DFT results

With r²SCAN+SOC, we obtain for holes in Cu3VSe4 in P-43m (remark: The undoped crystal's own electrons and holes change the coefficient by 10 μV/K or more up to 10¹⁸ per cm³ at 900 K, and the second set's often at heavier doping and lower temperature too. Those values hang on the gap, and on giving electrons and holes the same relaxation time. r2SCAN usually makes a gap too narrow. HSE06 gives these bands a gap of 1.69 eV) a highest power factor over relaxation time (300 K) of 14 ×10¹⁰ W/(m K² s), a highest power factor over relaxation time (600 K) of 38 ×10¹⁰ W/(m K² s) and a highest power factor over relaxation time (900 K) of 54 ×10¹⁰ W/(m K² s).